According to B3LYP-D4/C-PCM with no outer waters, the monocation [Ba(NH3)(OH)(H2O)6]⁺ in water solution (distorted dodecahedral, singlet) has a highest ν_harm of 3852 cm^-1.